First-principles data

HSE06 gives Na on Cu's site next to Zn on Cu's site in Cu2O (space group Pn-3m) (in its lowest form at each charge) (remark: the supercell may bias an open shell's anisotropy; not checked against measurements) a lowest principal elastic dipole moment at charge 0 (positive sign: defect expands the lattice) of 6.0 eV, an intermediate principal elastic dipole component, charge 0 (sign convention: positive = expansive) of 6.2 eV and a highest principal component of the elastic dipole tensor, P_max (charge state 0, positive for expansion of the host) of 7.5 eV.
r2SCAN with semicore states gives an O atom (bonded to 3 Ga at 1.87 to 1.95 Å) in amorphous Ga-Zn-O with Ga:Zn = 2:1 (melt-quench model no. 4, without defects) (remark: such values missed their lab check; a learned potential made the glass) an oxygen-17 quadrupolar coupling C_Q of 6.38 MHz.
r2SCAN predicts that an O atom (of a hydroxyl; neighbours Ga at 2.01 Å (which has 4 O), Ga at 2.01 Å (3 O); H at 0.970 Å; 0.97 Å from the defect) at interstitial H (charge -1; as a hydroxyl; nearest metals Ga at 2.4 Å, Ga at 2.5 Å, Ga at 2.6 Å, Ga at 3.1 Å and Ga at 3.2 Å) in amorphous Ga-Zn-O with Ga:Zn = 5:1 (remark: not checked against measurements; a learned potential made the glass; metals trap two of the electrons; includes a lasting rearrangement of the glass; without the cell's charged background, about 0.2 eV higher per unit of positive charge; with the core hole its sign may differ) has an initial-state O 1s core-level binding energy shift relative to the O average in the defect-free film of 0.91 eV and an O 1s binding energy shift without final-state effects, relative to the same atom in the absence of the defect of 0.80 eV.
PBEsol on HSE06 geometries gives the C_{B}–N_{B} center in hexagonal BN (at the measured lattice, charge 0, spin 1/2, about C1 symmetry, nucleus: B with 3 N at 1.46 to 1.48 Å, 2.5 Å from the atom with the most spin) an isotropic component of the boron-11 hyperfine interaction of 12.9 MHz, a b(¹¹B) (A∥ = a + 2b) of 3.97 MHz, a ¹¹B nuclear quadrupole coupling eQV_zz/h of 2.89 MHz and an atomic spin population (Voronoi partitioning) of 0.059 electrons.
r2SCAN ΔSCF on r2SCAN+rVV10 geometries predicts that a W atom (bonded to O and 4 Cl, and to 2 Rh of the surface) of intact adsorbed WOCl4 on clean Rh(111) (at a coverage of 1.01/nm²) (remark: not checked against measurements; partly dissociated, with a bond stretched by over 18%; at best metastable, as a reacted form is lower; less sure for a transition metal in a compound) has a vacuum-referenced W 4f7/2 BE shift (WF of the adsorbate-free surface added) from W coordinated to O and 4 Cl in WOCl₄ vapor of -4.67 eV, an initial-state part of the W 4f7/2 shift (relative to W bonded to O and 4 Cl in gaseous WOCl4, after adding the adsorbate-free surface's work function) of -1.45 eV and a final-state (screening) part of the W 4f7/2 shift (relative to W bonded to O and 4 Cl in gaseous WOCl4, after adding the adsorbate-free surface's work function) of -3.22 eV.
PBEsol predicts that Ar at the Cu(111)/Ru(0001) coincidence interface (0.72 nm² of interface per solute atom, supercell with 13:12 surface cells, rotation angle 16.1°, in-plane strains in Ru of -2.7% and -2.7%) (remark: not checked against measurements; an idealized interface, with no sites tried inside the Ru) has an E_seg at the most favorable segregation site, relative to a substitutional site in bulk Cu (negative if bound) of -0.51 eV.
r2SCAN+rVV10 on rev-vdW-DF2 geometries gives an ordered monolayer of the aminosilane C10H12F5NSi (O-H* + R-SiMe2(NMe2) → O-SiMe2R* + HNMe2, R = pentafluorophenyl) on hydroxylated α-Al2O3(0001), with 15.3 bridging OH per nm² (2.56 molecules per nm², 2 per cell) (remark: this kind of calculation missed its lab check; such changes were mostly too negative) a change in work function after coating, taken as the vacuum-level step with band bending neglected of 1.52 eV.
PBEsol on rescaled r2SCAN geometries gives Oᵢ diffusion in hexagonal NbSi₂ (space group P6₂22) (remark: not checked against measurements; reaching this path from the most stable site may cost more) a diffusion barrier in the (001) plane without zero-point correction of 0.44 eV and an energy barrier to diffusion parallel to the (001) plane with zero-point vibrational energy from r2SCAN of 0.42 eV.